Computed values

* the reaction CHCHCHCCHO* → CCHCHCCHO* + H* on Ir(111): rev-vdW-DF2 (remark: this method missed its lab check) activation barrier from the adsorbed reactant 0.63 eV
* reaction Zn(N(CH3)2)(C2H5)* → Zn(N(CH3)2)* + C2H5* on Mo(110): optB88-vdW//rev-vdW-DF2 (remark: the same calculation in rev-vdW-DF2 missed its lab check) activation barrier from the adsorbed reactant 0.38 eV, energy of the transition state relative to the gas-phase reactant -2.39 eV
* the reaction SiH2OH* → SiH2* + OH* on Ru(0001): RPBE//rev-vdW-DF2 (remark: a bond is so stretched that an adsorbate may be little more than its pieces; the barrier may be far too high, as the path may not begin at the reactant's lowest pose) activation barrier from the adsorbed reactant 1.34 eV
* elementary step CH₃CHCH* → CH₃CCH* + H* at the Ni/Si-terminated (111) surface of NiSi: RPBE//rev-vdW-DF2 activation barrier from the adsorbed reactant 1.48 eV
* cleavage of fluorine from surface-bound SiF₂N(CH₃)₂, with SiFN(CH₃)₂ and F both staying adsorbed, on CoSi₂(111) terminated by silicon: rev-vdW-DF2 (remark: this method missed its lab check) activation barrier from the adsorbed reactant 0.92 eV
* surface reaction CH₃CH_ads → CH₃_ads + CH_ads over Rh(111): RPBE//rev-vdW-DF2 activation barrier from the adsorbed reactant 0.99 eV
* cleavage of hydrogen from surface-bound CH₃CH, with CH₃C and H both staying adsorbed, on NiSi₂(111) terminated by silicon: rev-vdW-DF2 (remark: this method missed its lab check) activation barrier from the adsorbed reactant 1.56 eV
* reaction SiN(CH3)2* → N(CH3)2* + Si* on Si-terminated C49-TiSi2(021) (axes a < c < b): optB88-vdW//rev-vdW-DF2 (remark: the same calculation in rev-vdW-DF2 missed its lab check) activation barrier from the adsorbed reactant 0.60 eV
* the reaction CH2CH* → CH2C* + H* on Si-terminated hexagonal MoSi2(10-11): rev-vdW-DF2 (remark: this method missed its lab check) activation barrier from the adsorbed reactant 1.12 eV